Simulation summary

1. H2SO5 oxidation of the Si–H bond of the Si model cluster SiH(SiH3)2–H in water, one-step oxidation by 1 molar preassociated etchant with 3 added explicit waters: LC-ωPBE-D3(BJ)/SMD//B3LYP-D4 (remark: this method missed its lab check; the change with temperature is unreliable; B3LYP-D4 and ωB97M-V disagree, so the saddle may be misplaced) log10 of the Eyring rate constant per bond (s⁻¹) at 80 °C and 1 M preassociated etchant -12.7, log10 of the Eyring rate constant per bond (s⁻¹) at 130 °C and 1 M preassociated etchant -10.5
2. atomic B adsorbate/Ru(0001) system: RPBE//rev-vdW-DF2 (remark: the same calculation in rev-vdW-DF2 missed its lab check) formation energy relative to BH3(g) and H2(g) -0.88 eV
3. amorphous ternary oxide containing indium and zinc in a mole ratio of 2 to 1, O atom (neighbours In at 2.10 Å (which has 4 O), In at 2.20 Å (6 O), In at 2.21 Å (5 O), In at 2.29 Å (6 O); 3.2 Å from the defect) at an O vacancy (charge +1; the missing O was bonded to 3 In; nearest metals In at 1.9 Å, In at 2.1 Å, In at 2.2 Å, Zn at 3.5 Å and Zn at 3.6 Å): r2SCAN (remark: a learned potential made the glass; the structure isn't a minimum in HSE06; it may ionize in a larger cell; this form is never the stable one in HSE06) s contribution to the local spin moment in the PAW sphere 0.005 electrons, p spin population ρp inside the atom's PAW sphere 0.047 electrons
4. bond scission in a free LaO(OH) molecule to form LaO and OH: ωB97M-V//ωB97X-D3(BJ) (remark: not checked against measurements) bond dissociation energy at 0 K 4.79 eV
5. EtI adsorbed on amorphous SiO2 with 4.1 Si-CH3 per nm², coverage 0.69 per nm², intact: ωB97M-V//r2SCAN+rVV10 (remark: not checked against measurements; one small patch, and a learned potential made the glass) E_slab+ads − E_slab − E_ads,free -0.57 eV
6. amorphous HfO2 surface bearing 6.7 OH groups per nm², reaction C2H5O* + H2 → EtOH + H* at a full inhibitor layer of ethanol (bound by EtOH + OH* → C2H5O* + H2O; 5.9 per nm²), lateral cell area 1.19 nm², under 10 Pa of gas: transition-state theory on r2SCAN+rVV10 (remark: this method missed its lab check on layers' densities and losses; one patch of a glass that a learned potential made; the reference surface relaxed to a lower form) base-10 logarithm of the per-site net rate in s⁻¹ at 150 °C, assuming no competing reactions -12.8, base-10 logarithm of the per-site net rate in s⁻¹ at 250 °C, assuming no competing reactions -9.0, base-10 logarithm of the per-site net rate in s⁻¹ at 350 °C, assuming no competing reactions -6.6, base-10 logarithm of the per-site net rate in s⁻¹ at 450 °C, assuming no competing reactions -5.0
7. an O vacancy in amorphous In-Ga-Zn oxide (In:Ga:Zn = 3:2:1), mean over 3 sites with 3 In + 1 Ga around the O site, Fermi level at the conduction band minimum, against ½O2: HSE06 (remark: a learned potential made the glass; not checked against measurements; some of its traps are shallow in r2SCAN, and may ionise in a larger cell) E_f (q = 0) 3.68 eV
8. gaseous Zn(NHtBu), name: (tert-butylamido)zinc: CCSD(T)//ωB97X-D3(BJ) (remark: not checked against measurements; spin-contaminated) vertical ionisation energy (VIE) 7.61 eV
9. (CH3)2NNH2* → N(CH3)2* + NH2* on Ir(111): harmonic transition-state theory on optB88-vdW//rev-vdW-DF2 (remark: the same calculation in rev-vdW-DF2 missed its lab check on barriers) log10 of the forward rate coefficient in s⁻¹ at 200 °C 11.9, log10 of the forward rate coefficient in s⁻¹ at 300 °C 12.1, log10 of the forward rate coefficient in s⁻¹ at 400 °C 12.2, log10 of the reverse rate constant in s⁻¹ at 300 °C, per site at unit coverages 3.8, log10 of the reaction probability per incident gas molecule at 300 °C 0.0
10. elementary step TiI4* + AlCl2* → AlCl2I* + TiI3* on the Al-terminated (110) surface of γ-TiAl: r2SCAN+rVV10//rev-vdW-DF2 (remark: this method puts whole depositions too far uphill; the energy of spin polarization is rev-vdW-DF2's; an adsorbed state has a lower form, perhaps behind a barrier; the slab's lower magnetic state isn't used) reaction energy with each species adsorbed separately -1.67 eV
11. ZnInGaO4 (R3m), Na on In's site, ordered model, charge -2, no free-carrier scattering, 1e20 defects/cm³, averaged over directions: PBEsol (partly with r2SCAN force constants) + T-matrix and Boltzmann transport (remark: the same calculation in r2SCAN missed its lab check on dopants that give free carriers; the defect's scattering is probably a little low; the change in the bonds probably reaches beyond the atoms calculated; the real, disordered material conducts heat much less well) lattice thermal conductivity at room temperature with defect scattering from force-constant changes only 18.6 W/(m K)
12. (0001) facet of LaF3, reaction La(OiPr)* + F* + iPrOH(g) → La(OiPr)2* + HF(g) at a top La atom (originally bonded to 9 F), A = 1.33 nm² per surface cell: r2SCAN+rVV10 (remark: not checked against measurements) ΔE_rxn for the ligand-uptake step 0.40 eV